Calculated properties

Task: estimate the SOGGA11 result for Pu$_{2}$O$_{3}$ (space group P$\bar{3}$m1) (remark: doubtful).
Answer: N(E) within ~0.2 eV of E$_{F}$ 1.831 states/eV per atom and spin polarization P close to the Fermi level 100 %

Q: What does SCAN+rVV10 give for SrMnSO6 (space group P312)?
A: The calculated E$_{g}$ is 1.87 eV.

Task: estimate the PBEsol result for Y$_{2}$NOCl (space group P3m1).
Answer: B$_{0}$ 85 GPa

Task: estimate the PET-OMat-S (machine-learned potential) result for LaGa$_{2}$ (space group P6/mmm) (ε_[1$\bar{1}$00] = +1%, uniaxial).
Answer: lowest zone-centre optic mode frequency (negative when imaginary) 46.34 cm^-1

Q: What does PBEsol give for IrPtCo$_{6}$Si$_{4}$ (space group Pm) ((001) in-plane biaxial strain of -0.5%)?
A: The N(E) within ~0.4 eV of E$_{F}$ is 0.840 states/eV per atom, the spin polarization P close to the Fermi level is -11.45 %, the max. atomic spin moment m$_{s}$ is 0.616 Bohr magnetons, the strain energy E$_{s}$ is 0.552 meV atom⁻¹ and the avg. in-plane stress (+ = tension) is -1.624 GPa.

Task: estimate the r²SCAN result for WMoPAs3 (space group Cm).
Answer: E$_{f}$ -0.24 eV/atom

Q: What does Stillinger-Weber (force field) give for Cd$_{2}$Hg$_{3}$Te$_{5}$ (space group I$\bar{4}$m2) (remark: without LO-TO splitting)?
A: The ω$_{max}$(Γ) is 193 cm^-1.

Task: estimate the r2SCAN+D3(BJ) result for Mo$_{2}$Re$_{2}$S$_{7}$Se (space group P3m1) (at p = 2 GPa).
Answer: relative change in volume ΔV/V$_{0}$ -3.598 %

Task: estimate the revTPSS result for Ag$_{3}$HfF$_{7}$ (space group R3m).
Answer: atomic volume 14.0 Å³/atom

Task: estimate the HSE06+D3(BJ) result for HfVSn$_{2}$S$_{8}$ (space group P3m1) ((0001) in-plane biaxial strain of +1%) (remark: doubtful).
Answer: calculated E$_{g}$ 0.43 eV

Q: What does PET-OMat-S (machine-learned potential) give for InAl$_{3}$SbAs$_{3}$ (space group P3m1)?
A: The lowest zone-centre optic mode frequency (negative when imaginary) is 41.13 cm^-1.

Task: estimate the r²SCAN result for AgCuS$_{2}$ (space group P2$_{1}$/c) (remark: doubtful: two programs disagree under PBEsol).
Answer: b-axis lattice constant 4.145 angstrom